DFT results

With harmonic transition-state theory on RPBE//rev-vdW-DF2, we obtain for IrF<sub>6</sub>* → IrF<sub>5</sub>* + F* on Si-terminated IrSi(011) (b < a < c) with 7.6 Cl nm⁻² preadsorbed (in-plane cell area 1.57 nm²) (remark: the barrier may be too high, as the path starts above the reactants' lowest state; the layer rearranges into a higher form than its reference, and a lower one may exist; any barrier to entering the layer is left out; the saddle is mainly another motion than the bond's breaking; may be too fast, as any rise to the separated fragments isn't counted) a log10 of the reaction probability per collision from the gas (300 °C, if the layer doesn't block it) of -4.0. With TASK, we obtain for an H interstitial near the HfO<sub>2</sub>/GaN(0001) interface (depth 5.1 Å in GaN from interface 2 (N-polar (000-1) GaN/HfO<sub>2</sub>), q = +1: bonded to 1 N, q = -1: bonded to 3 Ga) (remark: one site in one model; the same calculation in HSE06 missed its lab check) an effective correlation energy U (charge 0) of -2.62 eV. With r2SCAN+rVV10, we obtain for the etch step PF3(g) → F (on 1 Ga) + PF2 (on 1 P) (PF3 breaking its P-F bond) on clean GaP(110) (surface area of 1.25 nm² per cell) a zero-point correction to the activation barrier (from the adsorbed state) of -0.04 eV, a zero-point correction to the transition-state energy (relative to the separated reactants) of 0.00 eV, a zero-point correction to the adsorption energy before reaction of 0.04 eV and a zero-point correction to the reaction energy (from the separated reactants to the product) of 0.00 eV. With HISS, we obtain for interstitial hydrogen near the interface of a HfO<sub>2</sub>/SiO<sub>2</sub> stack on Si<sub>0.75</sub>Ge<sub>0.25</sub>(001) strained to the Si lattice (1.3 Å deep in a-SiO<sub>2</sub> from interface 1 (top (001) surface of Si<sub>0.75</sub>Ge<sub>0.25</sub>), bonded to 1 Si at q = +1, to 1 Si at q = -1) (remark: one site in one model; a metastable level in HSE06; its rebonding leaves an atom further out short of a bond; not converged with the cell's size; the same calculation in HSE06 missed its lab check) a transition level above valence band of Si0.75Ge0.25 (+1/0) of 0.17 eV. Calculations on the reaction [Zn(H<sub>2</sub>O)<sub>6</sub>]²⁺ + C<sub>6</sub>H<sub>18</sub>N<sub>4</sub> ⇌ [Zn(C<sub>6</sub>H<sub>18</sub>N<sub>4</sub>)(H<sub>2</sub>O)<sub>2</sub>]²⁺ + 4 H<sub>2</sub>O in aqueous solution (ligand, in any protonation state: triethylenetetramine) with ωB97M-V/SMD//B3LYP-D4 with 12 explicit outer waters (remark: this method missed its lab check; the method's mean absolute error on like measurements is 2.5 log units) yield a log10 of the binding constant at 25 °C of 16.8 and a standard Gibbs energy of reaction at 25 °C of -96.2 kJ/mol. Calculations on the (V<sub>Al</sub> + Hf<sub>Al</sub>) complex in sapphire (aluminum oxide) (charge +1, spin 3/2, about C1 symmetry, nucleus: Hf with 6 O at 1.92 to 2.25 Å, part of the defect, 4.34 Å from the atom with the most spin) with HSE (remark: the ground state is unsure; the isotropic part lacks core polarization) yield an isotropic ¹⁷⁷Hf hyperfine coupling a of -0.47 MHz and an axial ¹⁷⁷Hf hyperfine coupling b (A∥ = a + 2b) of 0.06 MHz. With rev-vdW-DF2, we obtain for (CH<sub>3</sub>)<sub>3</sub>CNH<sub>2</sub>(ads) → CH<sub>3</sub>C(CH<sub>2</sub>)(CH<sub>3</sub>)NH<sub>2</sub>(ads) + H(ads) on Rh(111) at a CO precoverage of 7.9 nm⁻² (in-plane cell area 1.01 nm²) a C-H distance in the transition state (breaking bond) of 1.59 Å, a magnitude of the transition state's imaginary frequency (rigid slab) of 911 cm-1, a net Bader charge on the adsorbate in the transition state of 0.37 e and a zero-point correction to the forward barrier of -0.14 eV. With r²SCAN, we obtain for an O vacancy with added N near the interface of orthorhombic Hf0.5Zr0.5O2(100) on amorphous Al2O3 (0.7 Å into the amorphous Al2O3 from interface 1) (remark: one site in one model; the defect moves or rebonds away from this site; includes a wider rearrangement of the stack; not checked against measurements) a binding energy (positive if bound) relative to a free N atom (charge +1 before and after) of 3.95 eV. Calculations on a Ga atom (bonded to 5 O at 1.89 to 2.00 Å) in amorphous oxide of Ga and Zn in the atomic ratio 5:1 (no defects, quench #6) with HSE06 on r2SCAN geometries (remark: such values missed their lab check; a learned potential made the glass) yield a quadrupole coupling C_Q of ⁷¹Ga of 12.6 MHz. With HSE06-D3(BJ)//r2SCAN+rVV10, we obtain for the etch step (*CH2)SiF(CH3)2 + H2O(g) → *CH3 + SiF(CH3)2(OH)(g) (H2O breaking the last Si-C back bond) on α-cristobalite SiO2(101) with 4.9 single silanols per nm² (1.63 nm² cell) a calculated gap of the thin slab with its surface states (before the step) of 7.31 eV, a highest occupied level of the slab (before the step, relative to vacuum) of -8.31 eV, a lowest unoccupied level of the slab (before the step, relative to vacuum) of -1.00 eV, a calculated gap of the thin slab with its surface states (at the transition state) of 6.77 eV, a calculated gap of the thin slab with its surface states (after the step, with any gaseous product gone) of 7.49 eV and a highest occupied level of the slab (after the step, with any gaseous product gone, relative to vacuum) of -8.81 eV. With RPBE//rev-vdW-DF2, we obtain for N<sub>2</sub>H<sub>4</sub>(a) → NH<sub>2</sub>NH(a) + H(a) on the Mo(321) surface with a preadsorbed chlorine density of 7.2 atoms/nm² (in-plane cell area 1.11 nm²) an activation barrier from the adsorbed reactant of 0.92 eV, a reverse activation barrier from the separately adsorbed products of 1.15 eV and an energy of the transition state less that on the clean surface, both relative to the gas of 0.45 eV. Calculations on Al(C2H5)(acac) adsorbed on Al/Cu-terminated η2-CuAl(001) (axes b < c < a) (acac: acetylacetonate) with RPBE//rev-vdW-DF2 (remark: the same calculation in rev-vdW-DF2 missed its lab check) yield a formation energy (against Al(s), CH4(g), H2O(g) and H2(g)) of 5.52 eV.